DFT results

Ru (P63/mmc), Ni on Ru's site at the I1 stacking fault on (0001)
functional: r²SCAN
remark: this method missed its lab check; the reference site may not be converged
change in fault energy per 1% of sites, estimated for a dilute random solid solution: -8.4 mJ/m²

Al (Fm-3m, #225), substitutional Be solute on the Al site at a coherent (111) twin boundary
functional: r²SCAN (VASP)
remark: this method missed its lab check
change in fault energy per 1% of sites, estimated for a dilute random solid solution: 1.0 mJ/m²

Cu (Fm-3m, #225), substitutional Cr solute on the Cu site at a coherent (111) twin boundary
functional: r²SCAN
remark: this method missed its lab check
change in fault energy per 1% of sites, estimated for a dilute random solid solution: -0.2 mJ/m²